{"compound": "Mo4O4(PO4)5", "space_group": "Cc, monoclinic", "method": "r2SCAN+U shifted to the HSE06 gap", "index of refraction at 19° to the a-axis for a wavelength of 589 nm": 2.01, "real part of the refractive index for E ∥ b at 589 nm": 2.07, "index of refraction at 589 nm for light polarized 49° from the c-axis": 2.14}